First-principles data

At the PBEsol ΔSCF on r2SCAN+rVV10 geometries level, a surface Mo atom (bonded to 10 Mo, and to 2 N of the adsorbate; level with the adsorbate-free surface's top heavy atom; one of 2 alike) beside intact adsorbed N2 on bare Mo(110) (coverage 0.89 per nm²) shows an E_B(Mo 3d5/2) (E_F = 0, calibrated to one experimental line) of 227.92 eV and a Mo 3d5/2 binding energy shift relative to the substrate peak of 0.02 eV.